First-principles data

ReCl3 in R-3m, No. 166 by r2SCAN+rVV10 (remark: without LO-TO splitting) => highest zone-center phonon frequency 388 cm-1
ZnTe in F-43m, at 300 K by r2SCAN+rVV10 => frequency below which heat is carried (50%) 33 cm-1, frequency below which heat is carried (90%) 75 cm-1